First-principles data

## fluorinated MgO(111), with 13.1 bridging F per nm², recoil ejection of MgF3 from the surface, kick along the outward normal to the group MgF3 as a whole with ligands that it shared with its neighbours, which has 3 Mg-O and 6 F-Mg bonds to the surface and whose Mg lies 0.96 Å below the highest atom, 0.91 nm² cell at 0 K, one trajectory after a recoil of 19.11 eV
r²SCAN molecular dynamics results
out-of-plane translational kinetic energy of the MgF3 group at time 74.6 fs: 5.09 eV